cubic Rb2MgHgF6 in Fm-3m; an optimally tuned hybrid (PBE-based, with a spin-orbit correction); offset of the lowest direct gap above the band gap, calculated with the optimally tuned hybrid 0.00 eV